Computed values

Within DFT-r2SCAN, an O atom (bonded to 2 In and 2 Zn; 2.74 Å from the defect) at an O vacancy holding two H (charge +2; as one H on metal and a hydroxyl; the missing O was bonded to 2 Ga and 1 Zn; nearest metals Ga at 1.8 Å, Zn at 1.9 Å, Ga at 2.4 Å, In at 2.8 Å and Zn at 3.6 Å) in amorphous InGaZnO4 (cooled at 270 K/ps) (remark: such values missed their lab check; a learned potential made the glass; includes a lasting rearrangement of the glass) is found to have a ¹⁷O quadrupole coupling constant (C_Q) of -2.46 MHz and an electric field gradient asymmetry parameter of 0.30.